According to r2SCAN meta-GGA, a K-on-Rb substitution (site 2 of 2) in Rb2PdF2Cl2 in Pmm2 (1/8 substitution) has a calculated widest band gap in the vicinity of the Fermi level of 2.040 eV and a calculated energy gap between occupied and unoccupied states of 1.799 eV.
At the PET-OMat-S (machine-learned potential) level, InGa2S4 in Pm (remark: doubtful: it includes the strain energy of another functional's geometry) shows a mixing enthalpy with respect to R-3m In3S4 and R-3m Ga3S4 of 9.497 meV/atom.
According to PBEsol+DMFT, ZrWCoSi2 in I-4m2 has a maximum long-time d-shell magnetic moment in the paramagnetic phase of 0.619 Bohr magnetons and a maximum short-time (τ = 0) d-shell moment of 1.521 Bohr magnetons.
At the r2SCAN meta-GGA level, a neutral Li interstitial in TlGeSbBr6 in P312 (periodic cell with 27 atoms) shows a total spin magnetic moment of the cell of 1 Bohr magnetons and a largest local spin magnetic moment μ_spin of 0.127 Bohr magnetons.
According to vdW-DF2, a Pb-on-Si substitution (next to 3 Ge and 1 Sn) in Sn5Ge4Si3 in P3m1 (1/9 substitution) (remark: doubtful: it includes the strain energy of another functional's geometry) has an energy of substitution of -0.16 eV.
According to EAM (force field), the (101) surface of TaCo8 in I4/mmm (9.6 Å film) has a γ_surf of 2.23 J m⁻².
According to HSE06 hybrid DFT, La2AgAuGa4 in Amm2 has a calculated band gap of 0.00 eV.
According to HSE06 hybrid DFT, Au2Cu in I4/mmm has a calculated band gap of 0.00 eV.